{"compound": "surface formed by adsorbing HBr on bare rutile TiO2(110) at an areal density of 3.5 nm⁻²", "system": "in-plane supercell area: 1.15 nm2", "method": "rev-vdW-DF2//r2SCAN+rVV10", "remark": "sensitive to the slab's thickness", "change in vacuum level on surface modification, aligned to the potential in the slab interior [eV]": 0.50}